Simulation summary

With HSE06 hybrid DFT, we obtain for a Cl_{Se} center (site 1 of 3) in a sheet of In₆TeS₂Se₃ (doped with 11.1% chlorine) (remark: doubtful: the k-mesh, or the interpolation on it, may be too coarse) a calculated width of the largest electronic gap close to E_F of 2.005 eV.
With OFR2, we obtain for a Te_{Sn}⁰ center in Pb₃SnSeTe₃ in Pmm2 (32-atom supercell, elemental reference states) (remark: doubtful: it includes the strain energy of another functional's geometry) a defect formation energy of 1.45 eV.
Calculations on a C_{N} center in perovskite LaZrNO₂ (1 of 8 replaced) with r²SCAN+D3(BJ) yield a calculated electronic gap between occupied and empty levels of 0.000 eV.
Calculations on HfTiAu₈Zn₆ in Cmmm with r2SCAN meta-GGA yield a reflectivity at 589 nm of 67.09 %, an index of refraction n for 589 nm light of 2.103, an imaginary part of the refractive index at 589 nm of 3.992, an index of refraction n for 193 nm light of 1.169 and an imaginary part of the refractive index at 193 nm of 1.664.
With r²SCAN+SOC, we obtain for a neutral Ag-on-Al antisite (site 1 of 2) in Sc4AgAl3 in Pmmm (32-atom cell, from the pure elements) (remark: doubtful: it includes the strain energy of another functional's geometry) a defect formation energy of 0.44 eV.
Calculations on In4SiCS2 in I-42m with DFT (PBEsol) yield a bulk modulus B_0 of 68 GPa.
With PET-OMat-S (machine-learned potential), we obtain for a Ni_{Pt} center (next to 2 Ag and 10 Pt) in Pt₁₃Ag₃ in P6̄m2 (1 of 26 replaced) a ΔE_sub of 0.03 eV.
With r²SCAN+D3(BJ), we obtain for a W_{Ge} center in Zr₃GeO₈ in I4̄2m (1 of 4 replaced) a cell spin magnetic moment of 2 Bohr magnetons and a maximum local spin moment of 0.984 Bohr magnetons.
With DFT-LDA, we obtain for the (110) facet of TaCu₅ in P4/mmm (7.7 Å thick) (remark: doubtful: it includes the strain energy of another functional's geometry) a γ_surf of 2.48 J/m².
Calculations on a Pb_{In} center (site 4 of 7) in In₇P₂Sb₅ in Cm (1 of 21 replaced) with r2SCAN meta-GGA yield a unit-cell edge length a of 7.830 angstrom, a lattice parameter b of 4.522 angstrom, a lattice constant c of 25.98 angstrom, a mean dopant–neighbour distance over the 4 closest atoms of 2.927 angstrom and a lattice volume change on a per-atom basis of 0.856 %.
Calculations on a neutral Sr vacancy in SrAu3Ge in C2/m (30-atom cell) with HSE06 hybrid DFT (remark: doubtful: the average over energy may be far from the value at the Fermi level itself, and can even change the other way) yield an electronic DOS in a window of about ±0.4 eV centered on the Fermi energy of 0.273 states/eV per atom.
With rMS-RPBEl, we obtain for La2IrRh3Ga4 in C222 an electronic DOS in a window of about ±0.4 eV centered on the Fermi energy of 0.486 states/eV per atom.